| compound | space group | system | functional | strain-induced change in total energy [meV atom⁻¹] | average of the two in-plane principal stresses (tension taken as positive) [GPa] |
|---|---|---|---|---|---|
| NbWSiC3 | P3m1, no. 156 | +1.6% biaxial strain in the (10-10) plane, other dimensions held | PET-OMat-S (machine-learned potential) | 9.767 | 7.455 |